Relaxed structures from a DFT study of these cases:
- bulk tetragonal (P42/nmc) HfO2; clamped to the polar phase's lattice in its (100) plane, pseudocubic indices, fourfold axis in the plane along the polar phase's long axis
- bulk fcc Rh; stress-free
- a shorted capacitor of tetragonal (P42/nmc) HfO2 (100) between Rh(110) electrodes; 8 cation planes thick, clamped to the polar phase's lattice, pseudocubic indices, fourfold axis in the plane along the polar phase's long axis, fcc Rh strained to fit the film, abrupt single-domain model

They can include metastable forms, forms that only their symmetry keeps from distorting, and reference structures, such as a clean host or a free molecule. Many lattices were held, and may come from another functional. Learned potentials proposed many of the starting structures, and made any amorphous part.

A periodic stack of film and electrode (48 Hf, 96 O and 56 Rh atoms), relaxed in r2SCAN+rVV10 with its third lattice vector free:
200
Lattice="5.2214 0 0 0 15.0354 0 -0.4232 -6.2298 31.1874" pbc="T T T"
Hf 5.065 0.065 -0.003
Hf 2.839 2.659 0.078
Hf 0.26 4.819 0.063
O 1.206 8.86 0.746
O 3.26 11.059 0.724
O 0.658 11.478 0.725
O 3.866 13.652 0.772
O 3.87 6.221 0.93
O 1.156 1.272 1.109
O 3.845 8.752 1.237
O 4.251 3.713 1.422
O 1.317 6.302 1.433
O 1.282 13.764 1.36
O 3.802 1.217 1.474
O 1.62 3.77 1.467
Hf 5.128 7.571 2.236
Hf 2.489 -0.027 2.397
Hf 2.519 9.924 2.371
Hf 5.098 12.573 2.38
Hf 2.827 5.114 2.455
Hf 0.068 2.376 2.583
O 4.175 10.981 3.231
O 1.509 11.394 3.363
O 3.492 13.586 3.428
O 4.367 6.201 3.541
O 1.018 8.755 3.464
O 3.572 8.655 3.687
O 1.57 1.13 3.788
O 0.822 13.735 3.838
O 3.588 3.806 3.873
O 1.733 5.993 3.941
O 4.154 1.274 3.951
O 0.941 3.491 4.017
Hf 5.046 9.957 4.833
Hf 2.371 12.581 4.896
Hf 0.01 4.977 4.99
Hf 2.535 7.499 5.003
Hf -0.045 0.023 5.132
Hf 2.581 2.532 5.054
O 3.394 11.067 5.773
O 0.803 11.404 5.93
O 1.429 8.852 6.031
O 4.056 13.645 6.063
O 3.648 6.239 6.179
O 4.084 8.719 6.185
O 1.503 -1.203 6.317
O 4.139 3.762 6.34
O 1.017 6.282 6.283
O 0.955 1.249 6.429
O 3.577 1.238 6.447
O 1.529 3.727 6.412
Hf 2.566 10.026 7.366
Hf -0.015 12.572 7.419
Hf 2.562 5.083 7.487
Hf -0.087 7.5 7.48
Hf 5.063 2.521 7.625
Hf 2.428 0.092 7.659
O 4.223 11.121 8.368
O 1.622 11.446 8.489
O 0.978 8.858 8.563
O 3.581 -1.263 8.698
O 1.48 6.291 8.738
O 4.097 6.274 8.747
O 3.556 8.752 8.664
O 0.913 -1.21 8.8
O 3.494 3.815 8.844
O 0.881 3.735 8.903
O 1.359 1.23 9.014
O 3.945 1.332 9.004
Hf 5.067 9.975 9.896
Hf 2.492 7.575 9.962
Hf 2.4 12.649 10.013
Hf 5.023 -0.034 10.073
Hf 2.391 2.655 10.113
Hf 5.026 4.994 10.092
O 1.448 8.912 11.038
O 3.496 11.236 10.981
O 0.892 11.369 11.071
O 3.879 -1.251 11.248
O 0.843 6.358 11.198
O 4.058 8.75 11.151
O 1.32 -1.181 11.314
O 3.475 6.302 11.284
O 1.254 3.814 11.388
O 3.896 3.804 11.364
O 0.396 1.183 11.618
O 3.019 1.427 11.646
Hf 4.994 12.488 12.344
Hf 2.394 10.081 12.448
Hf 2.324 5.139 12.47
Hf 4.969 7.511 12.55
Hf 1.939 0.154 12.802
Hf 4.574 2.479 12.811
O 0.727 9.017 13.48
O 3.958 11.204 13.467
O 1.366 6.492 13.601
O 3.346 8.713 13.624
O 0.4 -1.173 13.731
O 1.332 11.422 13.718
O 3.065 3.797 13.82
O 3.957 6.259 13.902
O 3.061 -1.125 14.011
O 0.493 3.763 14.062
O 0.823 1.253 14.161
O 3.439 1.375 14.175
Hf 4.964 10.116 14.887
Hf 2.438 7.466 15.028
Hf 2.053 -2.403 15.206
Hf 4.563 -0.084 15.164
Hf 1.976 2.668 15.202
Hf 4.699 4.971 15.323
O 1.25 8.792 16.033
O 3.407 11.301 15.973
O 0.867 6.291 16.08
O 3.885 8.827 16.076
O 0.788 -1.172 16.196
O 3.394 3.756 16.268
O 0.751 11.283 16.385
O 3.424 6.328 16.535
O 3.387 -1.169 16.662
O 0.776 3.733 16.74
O 0.119 1.117 16.761
O 2.733 1.45 16.779
Hf 2.454 9.891 17.412
Hf 4.636 -2.568 17.48
Hf -0.138 7.752 17.467
Hf 2.032 5.132 17.589
Hf 1.586 0.109 17.817
Hf 4.217 2.447 17.847
O 3.367 8.373 18.421
O 0.764 9.306 18.418
O 3.264 -3.621 18.504
O 0.88 -1.691 18.545
O 3.522 4.235 18.61
O 0.665 6.229 18.581
Rh 3.333 1.249 20.125
Rh 0.723 1.334 20.117
Rh 3.345 -2.569 20.298
Rh 0.736 5.12 20.346
Rh 0.744 -2.495 20.374
Rh 3.353 5.066 20.422
Rh 0.735 8.807 20.41
Rh 3.342 8.754 20.423
Rh 4.653 -0.546 21.489
Rh 2.046 3.108 21.515
Rh 2.029 -0.572 21.552
Rh 4.648 3.139 21.568
Rh 2.03 6.916 21.687
Rh 4.65 6.914 21.704
Rh 2.043 10.668 21.673
Rh 4.644 10.662 21.658
Rh 3.348 -2.46 22.915
Rh 0.739 1.307 22.934
Rh 3.352 1.287 22.924
Rh 0.729 -2.456 22.955
Rh 0.741 5.015 22.972
Rh 3.344 5.025 23.016
Rh 0.725 8.798 23.005
Rh 3.338 8.773 23.017
Rh 2.038 -4.359 24.35
Rh 4.649 -4.353 24.348
Rh 2.042 -0.575 24.293
Rh 4.65 -0.588 24.279
Rh 2.041 3.152 24.339
Rh 4.656 3.158 24.343
Rh 2.044 6.904 24.4
Rh 4.653 6.904 24.416
Rh 0.72 -2.479 25.69
Rh 3.332 -2.451 25.679
Rh 0.744 1.313 25.725
Rh 3.343 1.296 25.681
Rh 0.75 5.005 25.74
Rh 0.734 8.773 25.747
Rh 3.357 5.024 25.76
Rh 3.352 8.785 25.776
Rh 2.039 -4.348 27.028
Rh 4.641 -4.343 27.044
Rh 2.029 -0.591 27.013
Rh 4.65 -0.592 26.987
Rh 4.659 3.187 27.123
Rh 2.045 6.885 27.139
Rh 2.054 3.217 27.194
Rh 4.668 6.859 27.191
Rh 0.728 -2.484 28.281
Rh 3.341 -2.43 28.272
Rh 3.358 1.263 28.269
Rh 0.741 8.8 28.328
Rh 0.736 1.2 28.356
Rh 3.352 8.881 28.394
Rh 0.752 5.002 28.555
Rh 3.359 5.067 28.565
O 0.672 0.099 30.125
O 3.519 2.136 30.058
O 0.899 7.977 30.146
O 3.269 -5.089 30.171
O 0.74 -2.961 30.264
O 3.359 -2.062 30.264
Hf 4.344 3.818 30.934
Hf 1.746 6.297 30.994
Hf 2.046 1.218 31.101

A periodic stack of film and electrode (48 Hf, 96 O and 56 Rh atoms), relaxed in r2SCAN+rVV10 with its third lattice vector free:
200
Lattice="5.2214 0 0 0 15.0354 0 -1.8175 5.02 30.6677" pbc="T T T"
Hf 2.432 2.672 0.01
Hf 5.044 9.853 0.008
Hf 5.038 4.815 0.066
Hf 2.428 7.707 0.066
O 3.332 0.896 0.541
O 0.722 11.628 0.542
O 0.703 1.569 0.621
O 3.292 5.921 0.641
O 0.68 6.602 0.638
O 3.314 10.954 0.618
O 3.995 13.565 1.127
O 1.385 13.995 1.127
O 3.961 3.521 1.301
O 1.357 3.95 1.301
O 3.968 8.575 1.299
O 1.349 9.002 1.299
Hf 0.176 12.601 2.405
Hf 2.786 14.959 2.405
Hf 0.186 2.554 2.513
Hf 2.783 4.94 2.519
Hf 0.171 7.584 2.517
Hf 2.795 9.971 2.51
O 4.528 0.861 3.127
O 1.948 1.613 3.145
O 4.558 10.911 3.142
O 1.918 11.664 3.126
O 4.548 5.875 3.174
O 1.937 6.649 3.172
O 3.833 13.568 3.666
O 1.222 13.992 3.666
O 3.852 3.542 3.769
O 1.241 3.959 3.768
O 3.85 8.566 3.765
O 1.24 8.981 3.765
Hf 2.441 2.594 5.017
Hf -0.172 4.905 5.03
Hf 2.44 7.618 5.028
Hf -0.169 9.932 5.014
Hf 2.435 12.631 4.963
Hf -0.175 14.931 4.964
O 0.668 1.621 5.645
O 3.278 10.904 5.64
O 0.683 11.656 5.648
O 3.284 5.884 5.675
O 0.673 6.64 5.673
O 3.294 15.906 5.651
O 3.986 13.566 6.217
O 1.376 13.997 6.217
O 3.98 3.541 6.278
O 1.372 3.961 6.276
O 3.983 8.564 6.271
O 1.37 8.983 6.272
Hf 0.175 2.589 7.526
Hf 2.784 4.919 7.534
Hf 0.172 7.606 7.53
Hf 2.784 9.939 7.519
Hf 0.175 12.62 7.494
Hf 2.786 14.944 7.496
O 1.941 1.63 8.165
O 4.549 5.88 8.182
O 1.939 6.645 8.178
O 4.553 10.898 8.156
O 1.936 11.661 8.158
O 4.546 15.903 8.163
O 3.848 13.568 8.747
O 1.236 13.998 8.747
O 3.851 3.541 8.788
O 1.238 3.968 8.787
O 3.848 8.561 8.777
O 1.24 8.985 8.777
Hf 2.431 2.597 10.04
Hf -0.179 4.916 10.046
Hf 2.436 7.609 10.038
Hf -0.176 9.932 10.027
Hf 2.435 12.626 10.014
Hf -0.175 14.944 10.018
O 3.268 5.869 10.675
O 0.656 6.659 10.666
O 3.271 10.889 10.652
O 0.663 11.669 10.651
O 3.27 15.893 10.656
O 0.657 16.68 10.666
O 3.971 3.537 11.308
O 1.362 3.977 11.307
O 3.976 8.556 11.289
O 1.365 8.992 11.291
O 3.979 13.563 11.274
O 1.367 14.002 11.272
Hf 0.182 7.61 12.533
Hf 2.794 9.954 12.529
Hf 0.183 12.603 12.52
Hf 2.793 14.945 12.521
Hf 0.179 2.594 12.551
Hf 2.789 4.924 12.554
O -0.629 5.844 13.129
O 1.975 6.696 13.118
O -0.625 10.844 13.111
O 1.984 11.714 13.111
O -0.638 15.86 13.112
O 1.983 16.71 13.123
O 3.872 3.529 13.835
O 1.261 3.989 13.834
O 3.868 8.545 13.811
O 1.262 9.018 13.814
O 3.871 13.539 13.803
O 1.257 14.013 13.8
Hf 2.437 2.562 15.032
Hf -0.175 4.957 15.034
Hf 2.404 7.64 15.026
Hf -0.205 9.897 15.038
Hf 2.405 12.661 15.032
Hf -0.208 14.914 15.018
O 3.176 5.813 15.466
O 0.584 6.766 15.499
O 3.212 10.848 15.473
O 0.603 11.71 15.472
O 3.197 15.79 15.498
O 0.567 16.738 15.462
O 3.911 3.498 16.372
O 1.3 4.019 16.372
O 3.881 8.498 16.378
O 1.299 9.017 16.375
O 3.91 13.54 16.369
O 1.271 14.06 16.372
Hf 2.81 5.017 17.365
Hf 2.772 10.072 17.419
Hf 0.163 12.487 17.416
Hf 0.2 17.532 17.359
Hf 0.184 7.617 17.543
Hf 2.794 14.937 17.541
O -0.552 5.749 17.648
O 2.06 16.806 17.645
O -0.515 10.61 17.767
O 2.097 11.952 17.767
O 1.989 6.771 17.862
O -0.625 15.784 17.867
Rh -0.655 9.422 19.579
Rh 1.952 13.135 19.584
Rh -0.692 5.66 19.737
Rh 1.911 16.908 19.734
Rh 1.891 5.713 19.755
Rh 1.914 9.378 19.781
Rh -0.699 13.182 19.779
Rh -0.727 16.854 19.753
Rh 0.592 3.776 20.965
Rh 3.204 3.755 20.956
Rh 0.597 7.582 21.046
Rh 3.225 7.577 21.02
Rh 0.618 11.277 21.003
Rh 3.228 11.282 21.014
Rh 0.607 14.99 21.008
Rh 3.198 14.983 21.04
Rh -0.71 5.649 22.322
Rh 1.902 16.917 22.319
Rh 1.908 5.649 22.371
Rh -0.697 9.433 22.362
Rh 1.908 13.129 22.355
Rh -0.703 16.916 22.367
Rh 1.92 9.413 22.466
Rh -0.694 13.153 22.459
Rh 3.222 7.513 23.747
Rh 0.613 15.053 23.739
Rh 3.215 15.051 23.744
Rh 0.605 18.791 23.703
Rh 3.217 18.806 23.695
Rh 0.603 7.51 23.751
Rh 0.61 11.286 23.77
Rh 3.219 11.283 23.77
Rh -0.698 5.641 25.092
Rh 1.915 5.646 25.094
Rh -0.701 9.349 25.113
Rh 1.913 9.352 25.137
Rh -0.694 13.215 25.134
Rh 1.915 13.222 25.114
Rh -0.703 16.915 25.087
Rh 1.908 16.918 25.09
Rh 0.607 11.27 26.433
Rh 3.217 11.298 26.428
Rh 0.601 18.784 26.379
Rh 3.213 18.809 26.376
Rh 0.607 7.386 26.602
Rh 3.219 7.406 26.593
Rh 0.603 15.165 26.583
Rh 3.213 15.173 26.614
Rh -0.693 9.435 27.677
Rh 1.912 9.446 27.7
Rh -0.701 13.122 27.697
Rh 1.915 13.132 27.677
Rh -0.699 5.469 27.908
Rh 1.885 5.471 27.887
Rh -0.71 17.089 27.887
Rh 1.928 17.091 27.911
O -0.731 18.781 29.222
O 1.881 18.817 29.221
O 1.924 8.72 29.521
O -0.684 8.847 29.535
O 1.929 13.71 29.536
O -0.683 13.846 29.519
Hf 0.639 17.696 30.542
Hf 3.249 19.905 30.542
